Computed values

According to HSE, a C atom (bonded to 3 Si at 1.87 to 2.00 Å and 1 P at 1.90 Å; bonded to the added P; 1.3 Å into the 4H-SiC from the interface at the Si face (0001) of 4H-SiC) at a Si dangling bond (backed by three C) with P in place of the Si (charge 0; 0.5 Å into the 4H-SiC from the interface at the Si face (0001) of 4H-SiC) in a stack of model 3 of SiO<sub>2</sub> on polar 4H-SiC surfaces (remark: one small model of the interface) has a ground-state C partial charge from intrinsic atomic orbitals of -0.93 e.